{"compound": "Ta2NiO4Se2", "space_group": "Cmmm", "method": "r²SCAN+rVV10", "E_f [eV per atom]": -2.1}
{"compound": "copper hafnium oxide (CuHf2O5)", "space_group": "P212121", "method": "r²SCAN", "E_f [eV per atom]": -2.9}
{"compound": "RhSbTeO6", "space_group": "P21", "method": "r²SCAN+rVV10", "E_f [eV per atom]": -1.3}
{"compound": "yttrium germanide (Y3Ge)", "space_group": "P21/m", "method": "r²SCAN", "E_f [eV per atom]": -0.5}
{"compound": "Zr3BN5", "space_group": "P21/m", "method": "r²SCAN", "E_f [eV per atom]": -1.6}
{"compound": "tantalum niobium nitride (TaNb3N4)", "space_group": "P-6", "method": "r²SCAN", "E_f [eV per atom]": -1.3}
{"compound": "Ca4Mg3CdAs4I4", "space_group": "P-3m1", "method": "HSE", "E_f [eV per atom]": -1.3}
{"compound": "CN2S2Cl2", "space_group": "P21/m", "method": "r²SCAN+rVV10", "E_f [eV per atom]": 0.1}